Simulation summary

[HISS] Sr2MgS3 (P-3m1), (10-10) surface, 7.0 Å film: ionisation energy = 5.7 eV